Computed values

hybrid DFT (HSE06) gives Pt(Co)^0 in Co2Pt (space group I4/mmm) (27-atom cell) (remark: doubtful: the cells may be in different spin or electronic states, so their differences needn't come from the stated change) a density of states within about 0.4 eV of the Fermi level of 0.356 states/eV per atom, a spin polarisation near the Fermi level of -27.71 %, a net spin moment of the cell of 38.21 μB and a largest spin moment on one atom of 2.289 μB.

hybrid DFT (HSE06) predicts that P(N) (next to 3 Hf and 3 Sc) in Sc4Hf3TaN8 (space group R-3m) (1 in 16) has a density of states within about 0.4 eV of the Fermi level of 0.214 states/eV per atom.

vdW-DF3-opt2 predicts that a neutral Ge vacancy (next to 2 Hf, 3 Pd and 4 Sc) in Sc2HfPd3Ge3 (space group Amm2) (36-atom cell) has a density of states within about 0.4 eV of the Fermi level of 0.572 states/eV per atom.

DFT-PBEsol predicts that Zr(Ti) (site 3 of 4) in TiVO3 (space group P1) (1 in 8) (remark: not the ground state; doubtful) has a density of states within about 0.4 eV of the Fermi level of 0.499 states/eV per atom, a spin polarisation near the Fermi level of 14.62 %, a net spin moment of the cell of 8.543 μB and a largest spin moment on one atom of 1.324 μB.

hybrid DFT (HSE06) gives Ni6AgCu (space group P-1) a density of states within about 0.4 eV of the Fermi level of 0.261 states/eV per atom, a spin polarisation near the Fermi level of -19.77 % and a largest spin moment on one atom of 0.977 μB.

DFT-PBEsol gives V(Tl)^0 in Pr3Tl (space group Pm-3m) (32-atom cell) a density of states within about 0.4 eV of the Fermi level of 5.518 states/eV per atom, a spin polarisation near the Fermi level of 78.75 % and a largest spin moment on one atom of 2.403 μB.

r2SCAN+SOC predicts that Vac(V)^0 (6-fold site) in VTaC2 (space group P3) (36-atom cell) has a density of states within about 0.4 eV of the Fermi level of 0.357 states/eV per atom.

TM gives Mg(Ca) in BaCaPt2Ga2 (space group P-3m1) (1 in 4) a density of states within about 0.4 eV of the Fermi level of 0.577 states/eV per atom.

DFT-PBEsol predicts that Ni(V)^0 (site 1 of 2) in V3NiO8 (space group C2) (24-atom cell) has a density of states within about 0.4 eV of the Fermi level of 0.334 states/eV per atom, a spin polarisation near the Fermi level of -98.36 %, a net spin moment of the cell of 7 μB and a largest spin moment on one atom of 1.635 μB.

r2SCAN-L predicts that YNiB4 (space group I4/mmm) has a density of states within about 0.4 eV of the Fermi level of 0.263 states/eV per atom.

r2SCAN+SOC gives Ta(Sc) (3-fold site) in Sc4P3Te (space group P63/mmc) (12.5% Ta) a density of states within about 0.4 eV of the Fermi level of 0.326 states/eV per atom.

HSEsol gives a neutral Sb vacancy (next to 3 Al and 1 Ga) in Ga3AlP2Sb2 (space group P3m1) (32-atom cell) a density of states within about 0.4 eV of the Fermi level of 0.095 states/eV per atom.

r2SCAN+rVV10 predicts that TaNbMo2Co10Al2 (space group Imm2) has a density of states within about 0.4 eV of the Fermi level of 0.800 states/eV per atom and an energy of mixing from TaMoCo5Al and NbMoCo5Al in the Amm2 structure of 0.106 meV/atom.

r2SCAN+SOC predicts that P(B) in CrB-type NbB (space group Cmcm) (1 in 14) has a density of states within about 0.4 eV of the Fermi level of 0.275 states/eV per atom.

DFT (r2SCAN) gives Sn(Ga) (4-fold site) in YRh2Ga2 (space group Cmme) (1 in 12) a density of states within about 0.4 eV of the Fermi level of 0.473 states/eV per atom.

DFT-PBEsol predicts that Zr(Sc) in ScCu2O4 (space group C2/c) (1 in 4) (remark: doubtful: it relaxed to a cell whose proportions differ from the given one's by over 8%) has a density of states within about 0.4 eV of the Fermi level of 0.396 states/eV per atom, a spin polarisation near the Fermi level of 30.57 %, a net spin moment of the cell of 4.434 μB and a largest spin moment on one atom of 0.351 μB.

N12 predicts that La2CrGa6 (space group Fm-3m) (remark: not the ground state) has a density of states within about 0.4 eV of the Fermi level of 0.546 states/eV per atom, a spin polarisation near the Fermi level of 21.59 % and a largest spin moment on one atom of 1.165 μB.

hybrid DFT (HSE06) predicts that V(In)^0 in Pd5In (space group R32) (24-atom cell) has a density of states within about 0.4 eV of the Fermi level of 0.914 states/eV per atom.

DFT (r2SCAN) predicts that Cd(Ag) (site 3 of 4) in Ag4Zn8Ga (space group Pmm2) (25% Cd) has a density of states within about 0.4 eV of the Fermi level of 0.256 states/eV per atom.

rVV10 predicts that TiMo3S2Se6 (space group Cm) has a density of states within about 0.4 eV of the Fermi level of 0.366 states/eV per atom.

rev-vdW-DF2 predicts that a neutral Re vacancy (site 2 of 2) in Mo3Re2S10 (space group Cm) (30-atom cell) (remark: doubtful: the average over energy may be far from the value at the Fermi level itself, and can even change the other way) has a density of states within about 0.4 eV of the Fermi level of 0.309 states/eV per atom.

hybrid DFT (HSE06) predicts that MgLaRhSi2 (space group F222) has a density of states within about 0.4 eV of the Fermi level of 0.346 states/eV per atom.

DFT-PBEsol gives CaCo5Zn7 (space group C2) a density of states within about 0.4 eV of the Fermi level of 0.744 states/eV per atom, a spin polarisation near the Fermi level of -43.89 % and a largest spin moment on one atom of 1.361 μB.

DFT-PBEsol predicts that V(La)^0 (site 2 of 2) in La3TiPd12 (space group P4/mmm) (32-atom cell) has a density of states within about 0.4 eV of the Fermi level of 0.537 states/eV per atom.